Ga3 N5 Ra3 [#15] | r2SCAN | bulk modulus: 80 GPa
KCl (potassium chloride) | r²SCAN+rVV10 | bulk modulus: 21 GPa [observed: bulk modulus 18 GPa (cubic, polycrystal, 293 K)]
Se1 Si2 Te1 [#166] | r2SCAN | bulk modulus: 59 GPa
Cs2 S2 Te1 [#36] | r²SCAN+rVV10 | bulk modulus: 17 GPa
Cu2 S3 Se1 Si1 Zn1 [#8] | r²SCAN+rVV10 | bulk modulus: 87 GPa
Li1 O2 Ru1 [#12] | r2SCAN | bulk modulus: 131 GPa
Cd1 Cs1 Pr1 Te3 [#63] | r²SCAN+rVV10 | bulk modulus: 20 GPa
Pt5B2 [C2/c] | PBEsol | bulk modulus: 254 GPa
rhodonite (manganese metasilicate) [#2] | r²SCAN+U | bulk modulus: 102 GPa [observed: MnSiO3 (clinopyroxene P21/c): bulk modulus 102 GPa]
TcRh [P-6m2] | r2SCAN | bulk modulus: 314 GPa
Ca2Ge3O8 [C2/m] | r²SCAN+U | bulk modulus: 148 GPa
Cu2 Hf1 [#191] | r2SCAN | bulk modulus: 141 GPa
Be2 Te3 Zn1 [#9] | r²SCAN+rVV10 | bulk modulus: 58 GPa
Ca2Al4Si5O18 [Cccm] | r2SCAN | bulk modulus: 128 GPa
Ga2 Mn5 Si1 [#63] | r2SCAN | bulk modulus: 96 GPa
In4 Pd3 Pt1 [#229] | r2SCAN | bulk modulus: 141 GPa